Computed values

ordered Sc0.25In0.5Al0.25N in R-3m / OFR2 (remark: doubtful) / electron effective mass m* 0.19 m_e
Ca3Zn3Bi2SbH3 in R3 / PBEsol / electron effective mass m* 0.22 m_e
Cs2SCl4Br2 in I4/mmm / HSE06 / electron effective mass m* 0.65 m_e
Na2TlPSe4 in I-42m / r²SCAN / electron effective mass m* 2.48 m_e
ordered BaSi0.5Ge0.5O3 in P21 / WC / electron effective mass m* 0.43 m_e
HgN2 in C2/m / PBEsol / electron effective mass m* 0.13 m_e
BSiSbN4 in R3 / WC / electron effective mass m* 1.05 m_e
Ga2AlB2Sb5 in Cm / HSE06 / electron effective mass m* 0.29 m_e
Ac4Se3SBr4 in I-42m / r²SCAN / electron effective mass m* 0.58 m_e
TiAs2S6 in R3 / r2SCAN+D3(BJ)-ATM / electron effective mass m* 2.11 m_e
KRhS2 in R-3m / PBEsol / electron effective mass m* 0.38 m_e
RbLi2Sb in R3m / WC / electron effective mass m* 0.16 m_e
MgBeGe2AsP3 in P1 / PBEsol / electron effective mass m* 0.22 m_e
ScGe2SbSe2S3 in Cm / optPBE-vdW / electron effective mass m* 0.43 m_e
Cd3SnSeTe3 in R3m / r2SCAN+D3(BJ) (remark: doubtful) / electron effective mass m* 0.24 m_e
CdIn2PbO6 in R3 / LDA (remark: doubtful: the gap is so narrow that the bands may be inverted) / electron effective mass m* 0.11 m_e